Simulation summary

Au2Bi3 (space group P6_3/mmc, hexagonal), (0001) face, 20.0 Å thick
functional: rMGGAC
N(E) within ~0.2 eV of EF: 0.510 states/eV per atom

Ce2PbPd2 (space group P4/mbm, tetragonal), (100) face, 11.7 Å thick
functional: r²SCAN
N(E) within ~0.2 eV of EF: 3.076 states/eV per atom

AlPtRuTi (space group P4mm, tetragonal), (110) face, 4.4 Å thick
functional: HSE
N(E) within ~0.2 eV of EF: 0.485 states/eV per atom

V-phase AlSc2Si2, (100) face, 13.1 Å thick
functional: r2SCAN+rVV10
N(E) within ~0.2 eV of EF: 0.438 states/eV per atom

TiNb2Zn6 (space group P6/mmm)
functional: r²SCAN
N(E) within ~0.2 eV of EF: 0.481 states/eV per atom

InMg2N (space group R-3m, rhombohedral), (11-20) face, 8.0 Å thick
functional: TM
remark: doubtful
N(E) within ~0.2 eV of EF: 0.206 states/eV per atom

InNiSb (space group F-43m, cubic), (110) face, 4.4 Å thick
functional: GGA-PBEsol
N(E) within ~0.2 eV of EF: 0.600 states/eV per atom

Au5Pd4Sc (space group P-1, triclinic), (001) face, 18.2 Å thick
functional: HSE
N(E) within ~0.2 eV of EF: 0.250 states/eV per atom

AlCoTi (space group Cmcm, orthorhombic)
functional: HSE12s
N(E) within ~0.2 eV of EF: 0.318 states/eV per atom

Pt4Rh3Ru2 (space group C2/m, monoclinic), (100) face, 5.5 Å thick
functional: GGA-PBEsol
N(E) within ~0.2 eV of EF: 1.473 states/eV per atom

Pt2SrZr (space group P4/mmm, tetragonal)
functional: HSE
N(E) within ~0.2 eV of EF: 0.507 states/eV per atom
mean magnitude of the group velocity on the Fermi surface: 5.298 10⁵ m/s

BiSn2Sr2, thin (110)-oriented layer, ≈9-Å-thick layer with the outermost Sn substituted by Ge, indices in the ordered crystal's lattice basis
functional: GGA-PBEsol
remark: doubtful
N(E) within ~0.2 eV of EF: 0.690 states/eV per atom